r2SCAN predicts that BaPd4Se6 in C2/m has a formation enthalpy of -0.7 eV atom⁻¹.

G0W0 from r2SCAN (with r2SCAN's spin-orbit coupling added) predicts that BaPb2Cl6 in P-62m has a minimum vertical band gap from one-shot GW with spin-orbit coupling of 4.63 eV and a calculated Eg,dir − Eg (G0W0+SOC) of 0.10 eV.